Calculated properties

Crystal & System & Method & Remark & 0 K thermochemical threshold energy [eV] \\
\hline
gas-phase dissociative ionization e⁻ + Ta(NMe2)3 → Ta(NMe2)2 + NMe2⁺ (rearranged) + 2 e⁻ & - & B2GP-PLYP-D3(BJ)//ωB97X-D3(BJ) & not checked against measurements & 9.59 \\
the gas-phase ion-pair formation e⁻ + CoCp(PMe3) → CoCp⁻ + PMe3⁺ + e⁻ & - & B2GP-PLYP-D3(BJ)//ωB97X-D3(BJ) & not checked against measurements; a structure keeps a stray imaginary mode & 9.05 \\
the gas-phase dissociative ionization e⁻ + BCl2(hmds) → BCl(hmds)⁺ + Cl + 2 e⁻ & hmds: bis(trimethylsilyl)amido & B2GP-PLYP-D3(BJ)//ωB97X-D3(BJ) & not checked against measurements & 10.19 \\
gas-phase dissociative ionization e⁻ + SiMe3(CF3) → SiMe2(CF3) + CH3⁺ + 2 e⁻ & - & CCSD(T)//ωB97X-D3(BJ) & not checked against measurements & 13.82 \\
the gas-phase dissociative ionization e⁻ + TaO(OH)(OtBu)2 → TaO(OtBu)2 + OH⁺ + 2 e⁻ & - & ωB97M-V//ωB97X-D3(BJ) & not checked against measurements & 18.48 \\
the gas-phase dissociative ionization e⁻ + InMe2(iPr-amd) → InMe2⁺ + iPr-amd + 2 e⁻ & iPr-amd: N,N'-diisopropylacetamidinato & ωB97M-V//ωB97X-D3(BJ) & not checked against measurements & 9.59 \\
dissociative ionization of gaseous ScCl2(NiPr2) by electron impact to give rearranged ScCl(NiPr2)⁺, neutral Cl and 2 outgoing electrons & - & r2SCAN-D4//ωB97X-D3(BJ) & not checked against measurements & 10.92 \\
the gas-phase dissociative ionization e⁻ + La(NMe2)2(OH) → La(NMe2)(OH)⁺ + NMe2 + 2 e⁻ & - & r2SCAN-D4//ωB97X-D3(BJ) & not checked against measurements & 7.79 \\
gas-phase ion-pair formation e⁻ + SiMe2(NHtBu) → SiMe(NHtBu)⁺ + CH3⁻ + e⁻ & - & CCSD(T)//ωB97X-D3(BJ) & not checked against measurements & 9.47 \\
the gas-phase dissociative ionization e⁻ + ZrCl3(NSi2H6) → ZrCl3⁺ + NSi2H6 + 2 e⁻ & - & CCSD(T)//ωB97X-D3(BJ) & not checked against measurements & 12.64 \\
gas-phase dissociative electron attachment e⁻ + Cr(CO)4(SMe2) → Cr(CO)3(SMe2)⁻ + CO & - & B2GP-PLYP-D3(BJ)//ωB97X-D3(BJ) & not checked against measurements; the double hybrid and the other functionals disagree; spin-contaminated & 1.76 \\
gas-phase dissociative electron attachment e⁻ + ScH(OiPr)2 → ScH(OiPr) + OiPr⁻ & - & B2GP-PLYP-D3(BJ)//ωB97X-D3(BJ) & not checked against measurements & 3.47 \\
gas-phase dissociative ionization e⁻ + SiMe2Ph → SiMe2⁺ + Ph + 2 e⁻ & - & CCSD(T)//ωB97X-D3(BJ) & not checked against measurements & 11.04 \\
the gas-phase dissociative electron attachment e⁻ + Pt(MeCp)Me2(NH2) → Pt(MeCp)Me2⁻ + NH2 & - & ωB97M-V//ωB97X-D3(BJ) & not checked against measurements & 0.51 \\
the gas-phase dissociative ionization e⁻ + GaCl2(hfac) → GaCl(hfac)⁺ + Cl + 2 e⁻ & hfac: hexafluoroacetylacetonato & B2GP-PLYP-D3(BJ)//ωB97X-D3(BJ) & not checked against measurements & 11.64 \\
gas-phase ion-pair formation e⁻ + Si(NMe2)(OMe)3 → Si(OMe)3⁻ + NMe2⁺ (rearranged) + e⁻ & - & PBE0-D3(BJ)//ωB97X-D3(BJ) & not checked against measurements & 8.74 \\